| Crystal | System | Theory | Remark | E_seg relative to a substitutional site in bulk RuAl (negative if bound) [eV] |
|---|---|---|---|---|
| substitutional Co on Ru sites at the RuAl(110)/TiN(111) interface (N-terminated TiN) | substitution at the most compressed Ru site, coverage one solute per 1.64 nm², 13 and 21 surface cells matched, relative rotation 11.3°, TiN strained 1.7% and -1.2% | r2SCAN meta-GGA | not checked against measurements; an idealized interface, with no sites tried inside the TiN | -0.30 |
| Ni at a Ru site of the metastable coincidence interface joining the (110) face of RuAl to the O-terminated (0001) face of α-quartz SiO2 | on the most loosely packed Ru site, 1.26 nm²/solute, 10:6 matched surface cells, rotated 0°, SiO2 strained by 1.1%/-1% | r2SCAN meta-GGA | not checked against measurements; an idealized interface, with no sites tried inside the SiO2; the partner has distorted; the clean interface may be only metastable; the host has moments that may be an artifact; the interface was relaxed in a higher electronic state | -0.45 |
| Mn substituting for Al at the RuAl(110)/Si-terminated 3C-SiC(111) coincidence interface | substitution at the most compressed Al site, coverage one solute per 1.64 nm², 13 and 20 surface cells matched, relative rotation 16.1°, SiC strained 0.8% and -1.3% | r2SCAN meta-GGA | not checked against measurements; an idealized interface, with no sites tried inside the SiC | 0.07 |
| Al substituting for Ru at the Σ3 (112)[1-10] symmetric tilt grain boundary in RuAl with the CsCl structure | antisite on the Ru sublattice, 1.3 Å from the boundary plane, areal density 1/0.87 nm⁻² | r2SCAN meta-GGA | not checked against measurements; the host has moments that may be an artifact | -0.51 |